First-principles data

Calculations on an In atom (bonded to 6 O; 3.85 Å from the defect) at an O vacancy holding one H (charge -1; as H on metal; the missing O was bonded to 1 In and 3 Zn; nearest metals In at 1.6 Å, In at 1.8 Å, Zn at 2.0 Å, Zn at 3.6 Å and In at 3.9 Å) in melt-quenched amorphous InGaZnO4 (quench rate 270 K/ps) with DFT (r2SCAN) (remark: not checked against measurements; a learned potential made the glass; metals trap two of the electrons, and in HSE06 such forms are almost never as stable as charge +1; includes a lasting rearrangement of the glass; without the cell's charged background, about 0.2 eV higher per unit of positive charge; with the core hole its sign may differ) yield an initial-state In 1s binding-energy shift (relative to its element's mean in the defect-free film) of -0.19 eV and an initial-state In 1s binding-energy shift (relative to the same atom without the defect) of 0.04 eV.
Calculations on an In atom (bonded to 5 O; 2.75 Å from the defect) at interstitial H (charge -1; as a hydroxyl; nearest metals Zn at 2.3 Å, Zn at 2.4 Å, Zn at 2.5 Å, In at 2.8 Å and Zn at 3.0 Å) in amorphous indium zinc oxide with an atomic In:Zn ratio of 1:2 with DFT (r2SCAN) (remark: not checked against measurements; a learned potential made the glass; metals trap two of the electrons, and in HSE06 such forms are almost never as stable as charge +1; without the cell's charged background, about 0.2 eV higher per unit of positive charge; with the core hole its sign may differ) yield an initial-state In 1s binding-energy shift (relative to its element's mean in the defect-free film) of 0.16 eV and an initial-state In 1s binding-energy shift (relative to the same atom without the defect) of -0.07 eV.
With DFT (r2SCAN), we obtain for an In atom (bonded to 6 O; 3.15 Å from the defect) at interstitial H (charge -1; as H on metal; nearest metals In at 1.9 Å, Zn at 1.9 Å, Zn at 3.0 Å, In at 3.1 Å and In at 3.3 Å) in amorphous In-Ga-Zn oxide (In:Ga:Zn = 5:1:6) (remark: not checked against measurements; a learned potential made the glass; usually not the lowest form at this charge; without the cell's charged background, about 0.2 eV higher per unit of positive charge; with the core hole its sign may differ) an initial-state In 1s binding-energy shift (relative to its element's mean in the defect-free film) of -0.25 eV and an initial-state In 1s binding-energy shift (relative to the same atom without the defect) of 0.06 eV.
Calculations on an In atom (bonded to 5 O; 3.82 Å from the defect) at an O vacancy holding one H (charge +1; as H on metal; the missing O was bonded to 3 In; nearest metals In at 2.2 Å, In at 2.2 Å, In at 2.3 Å, In at 3.8 Å and In at 3.8 Å) in amorphous In2O3 with DFT (r2SCAN) (remark: not checked against measurements; a learned potential made the glass; without the cell's charged background, about 0.2 eV higher per unit of positive charge; with the core hole its sign may differ) yield an initial-state In 1s binding-energy shift (relative to its element's mean in the defect-free film) of 0.17 eV and an initial-state In 1s binding-energy shift (relative to the same atom without the defect) of 0.07 eV.
With DFT (r2SCAN), we obtain for an In atom (bonded to 5 O; to 6 O without the defect; 3.89 Å from the defect) at an O vacancy (charge +2; the missing O was bonded to 2 In and 1 Ga; nearest metals Ga at 1.9 Å, In at 2.2 Å, In at 2.2 Å, In at 3.4 Å and In at 3.8 Å) in amorphous In-Ga-Zn-O (In:Ga:Zn = 3:1:1) (remark: not checked against measurements; a learned potential made the glass; includes a lasting rearrangement of the glass; without the cell's charged background, about 0.2 eV higher per unit of positive charge; with the core hole its sign may differ) an initial-state In 1s binding-energy shift (relative to its element's mean in the defect-free film) of 0.35 eV and an initial-state In 1s binding-energy shift (relative to the same atom without the defect) of 0.19 eV.
With DFT (r2SCAN), we obtain for an In atom (bonded to 6 O; 3.94 Å from the defect) at an O vacancy holding one H (charge +1; as H on metal; the missing O was bonded to 2 Ga and 1 Zn; nearest metals Ga at 1.8 Å, Zn at 2.1 Å, Ga at 2.3 Å, Zn at 2.9 Å and In at 3.2 Å) in amorphous In-Ga-Zn oxide (In:Ga:Zn = 2:1:2) (remark: not checked against measurements; a learned potential made the glass; without the cell's charged background, about 0.2 eV higher per unit of positive charge; with the core hole its sign may differ) an initial-state In 1s binding-energy shift (relative to its element's mean in the defect-free film) of -0.25 eV and an initial-state In 1s binding-energy shift (relative to the same atom without the defect) of -0.09 eV.
Calculations on an In atom (bonded to 6 O; 3.98 Å from the defect) at interstitial H (charge +1; as a hydroxyl; nearest metals Ga at 2.5 Å, Ga at 2.7 Å, In at 2.7 Å, In at 2.7 Å and Ga at 2.8 Å) in amorphous indium gallium oxide with an atomic In:Ga ratio of 1:1 with DFT (r2SCAN) (remark: not checked against measurements; a learned potential made the glass; without the cell's charged background, about 0.2 eV higher per unit of positive charge; with the core hole its sign may differ) yield an initial-state In 1s binding-energy shift (relative to its element's mean in the defect-free film) of 0.13 eV and an initial-state In 1s binding-energy shift (relative to the same atom without the defect) of -0.19 eV.
With DFT (r2SCAN), we obtain for an In atom (bonded to 5 O; 3.11 Å from the defect) at an O vacancy (charge 0; the missing O was bonded to 2 Ga and 1 Zn; nearest metals Ga at 1.4 Å, Ga at 1.4 Å, Zn at 2.1 Å, In at 3.1 Å and Zn at 3.2 Å) in amorphous In-Ga-Zn-O (In:Ga:Zn = 1:1:2) (remark: not checked against measurements; a learned potential made the glass; with the core hole its sign may differ) an initial-state In 1s binding-energy shift (relative to its element's mean in the defect-free film) of 0.14 eV and an initial-state In 1s binding-energy shift (relative to the same atom without the defect) of 0.10 eV.